Computed values

formula, symmetry, case, functional, remark, result
rhombohedral ZnInGaO4, "R3m, #160", "Be-for-Ga substitution, ordered model, charge -1, no free-carrier scattering, 1e20 defects/cm³, averaged over directions", r2SCAN + T-matrix and Boltzmann transport, "this method missed its lab check on dopants that give free carriers; the defect's scattering is probably a little low; the real, disordered material conducts heat much less well; probably a little high, from the phonon mesh", κ_L reduction at room temperature 15 %; Δ(1/κ) at room temperature 7.0 m K/kW
bare Ru(0001) substrate, -, "ordered monolayer of the thiol C11H22S (R-SH → RS* + ½ H2, R = undec-10-enyl), 4.54 molecules per nm², 2 per cell", rev-vdW-DF2, this kind of calculation missed its lab check, "film thickness from the topmost atom of the uncoated substrate to the topmost atom of the monolayer, ignoring hydrogen 12.9 angstrom"
a-SiO2 with a surface OH coverage of 4.1 per nm², -, "inhibitor layer of HCOOH (bound by HCOOH + OH* → CHO2* + H2O), 1.45 nm² cell", optB88-vdW//r2SCAN+rVV10, r2SCAN+rVV10 missed its lab check on layers' densities and losses; one patch of a glass that a learned potential made; the full layer is unfavourable at 200 °C and 100 Pa; the slab has a lower form, "coverage at saturation, defined by site exhaustion or by further molecules gaining over 0.6 eV less than the first 4.1 molecules per nm²"